{"formula": "vacancy-compensated Zn-doped Hf0.5Zr0.5O2 in the antipolar Pbca structure, 3.12% Zn on cation sites, 1.56% V_O on O sites", "case": "in-plane lattice fixed to the polar phase's (001) plane at +2% biaxial strain, most stable orientation of this phase, one Zr16Hf15ZnO63 special quasirandom structure", "xc": "HSE06 on r2SCAN+rVV10 geometries", "remark": "not checked against measurements", "theoretical band gap (counting any defect levels) [eV]": 5.32}
{"formula": "bare cubic TaN(100), distorted", "case": "O atom (in Cl4MoO; bonded to Mo, and to Ta of the surface) of reacted MoOCl4 (split into Cl4Mo (on N and Ta) and O (on Ta)), coverage 0.65 per nm²", "xc": "RPBE ΔSCF on r2SCAN+rVV10 geometries", "remark": "not checked against measurements; the thin slab distorts; the surface is metastable, as it has a lower form; the slab is probably too thin, so it may be 0.4 eV off; other products may be lower", "core-level O 1s binding-energy shift (relative to O bonded to Mo in gaseous MoOCl4, after adding the adsorbate-free surface's work function) [eV]": -5.50}
{"formula": "amorphous InGaZnO_x (In/Ga/Zn molar ratio 2/1/2)", "case": "Zn atom (bonded to 5 O at 1.95 to 2.32 Å), quenched structure 7, no defects", "xc": "r2SCAN", "remark": "such values missed their lab check; a learned potential made the glass", "quadrupole coupling C_Q of ⁶⁷Zn [MHz]": -10.7, "field-gradient asymmetry η": 0.43}
{"formula": "(111) surface of TiN with a full oxygen overlayer where the next nitrogen layer would lie and hydrogen on every third oxygen atom", "case": "reacted HfCp(NMe2)3 (turned into C11H24HfN3 (with H from the slab, with no bond to the surface)), at a coverage of 0.62/nm²", "xc": "r2SCAN on r2SCAN+rVV10 geometries", "remark": "an idealized termination; other products may be lower", "work function with the adsorbate [eV]": 2.11}
{"formula": "amorphous indium gallium zinc oxide (In:Ga:Zn = 3:1:2 in atomic ratio) with interstitial fluorine", "case": "mean value over the sites", "xc": "HSE06 (relaxed in HSE06)", "remark": "a learned potential made the glass; not checked against measurements; a lower hop is often missed; one hop doesn't show how mobile it is", "lowest single-hop barrier (charge -1, F moves to another place) [eV]": 1.03}
{"formula": "cubic MgZn3Se4", "sg": "P-43m", "case": "Co replacing Mg, ordered phase of the alloy", "xc": "r2SCAN", "unpaired electrons (charge +1)": 4, "unpaired electrons (charge 0)": 3, "unpaired electrons (charge -1)": 2, "local moment on the Co atom (charge +1, in its PAW sphere) [μB]": 2.62, "local moment on the Co atom (charge 0, in its PAW sphere) [μB]": 2.45, "local moment on the Co atom (charge -1, in its PAW sphere) [μB]": 1.86}
{"formula": "3C-SiC", "sg": "F-43m", "case": "Fe on Si's site, charge +2, 2 unpaired electrons, no free-carrier scattering, 1e20 defects/cm³", "xc": "r2SCAN + T-matrix and Boltzmann transport", "remark": "this method missed its lab check on dopants that give free carriers; the defect's scattering is probably a little low; leaves out scattering by the defect's spin or reorientation; may not be converged in the phonon mesh", "lattice thermal conductivity at 300 K (free paths limited by boundaries to 20 nm) [W/(m K)]": 29.2, "lattice thermal conductivity at 300 K (free paths limited by boundaries to 100 nm) [W/(m K)]": 63.9, "lattice thermal conductivity at 300 K (free paths limited by boundaries to 1000 nm) [W/(m K)]": 120}
{"formula": "cubic Mo3Si", "sg": "Pm-3n", "case": "Al replacing Mo", "xc": "r2SCAN", "remark": "not checked against measurements", "solution energy (against bulk Al and bulk Mo) [eV]": 0.91}
{"formula": "gallium vacancy near the interface of SiO2 with the (1-100) surface of GaN", "case": "6.3 Å inside the GaN layer from interface no. 1, 4-fold N coordination", "xc": "TASK", "remark": "one site in one model; a metastable level in HSE06; a broken-symmetry spin state; the same calculation in HSE06 missed its lab check", "transition level above valence band of GaN (+1/0) [eV]": 0.07}
{"formula": "interfacial S in the Ir(111)/N-TaN(0001) coincidence interface (N-terminated TaN, WC structure type)", "case": "one impurity atom per 1.02 nm², near-coincidence match of 16:13 surface cells, in-plane rotation 13.9°, misfit accommodated by straining TaN 2.7% and 2.7%", "xc": "PBEsol", "remark": "not checked against measurements; an idealized interface, with no sites tried inside the TaN", "segregation energy from a substitutional site in bulk Ir (negative if bound) (most stable site) [eV]": -2.47}
{"formula": "TaCl5 adsorbed on bare rutile TiO2(110)", "case": "coverage 0.87 per nm², reacted: split into TaCl4 (on O and Ti) and Cl (on Ti), 1 Ta-Cl bond opened", "xc": "HSE06-D3//r2SCAN+rVV10", "remark": "not checked against measurements; depends on the slab's thickness; other products may be lower", "reactive adsorption energy from the gas (negative if exothermic) [eV]": -3.03}
{"formula": "ferroelectric orthorhombic HfO2", "case": "pair made of N replacing O and Sc replacing Hf, lowest-energy configuration for each charge state", "xc": "HSE06", "remark": "not checked against measurements", "relaxation volume (charge +2, Fermi level at the valence band top) [Å³]": 3.8, "relaxation volume (charge +2, Fermi level at the conduction band bottom) [Å³]": 6.6, "slope of the formation energy with tensile biaxial strain in the (001) plane (charge +2, Fermi level at the valence band top) [meV/%]": -78, "slope of the formation energy with tensile strain under uniaxial stress along [100] (charge +2, Fermi level at the valence band top) [meV/%]": -4}